First-principles data

Calculations on a dilute Cu solute in Ti4SiC2 [No. 63] with r²SCAN yield a Cu solution energy E_sol of -0.01 eV, a dissolution energy of copper at saturation of 0.01 eV, a volume change per Cu solute atom of 0.0 Å3 and a ΔH_sol(saturation) − ΔH_sol(elemental reference) of 0.03 eV.
Calculations on Ti5SiSb3 [Cmcm] with r²SCAN yield a total magnetic moment per atom of 0.00 μB/atom.
Calculations on Sc2PdSn [No. 225] with PBEsol yield a bulk modulus K of 100 GPa.
Calculations on Cu5AuGe5BO18 [No. 1] with r²SCAN+U yield a density ρ of 3.98 g/cm^3.
Calculations on KBaMg2AgAs3 [No. 186] with PBEsol yield a modulus of rigidity of 19 GPa and a tensile modulus of 49 GPa.
With r²SCAN+rVV10, we obtain for RbY7Te20 [C2221] a formation energy of -1.15 eV atom⁻¹.
With r²SCAN, we obtain for Y4RhSe3 [No. 63] a formation energy of -1.62 eV atom⁻¹.
With r²SCAN, we obtain for Sc2C [No. 164] (spin polarization neglected) a formation energy of -0.53 eV atom⁻¹.